Computed values

crystal; space group; theory; E_form [eV atom⁻¹]
N8Nb3Zr5; Im-3m, No. 229; r2SCAN; -1.63